Computed values

Zn2MgTe3 in Imm2 by DFT (r2SCAN) => directional harmonic mean hole mass ⟨1/m_h*⟩⁻¹ 0.297 m_e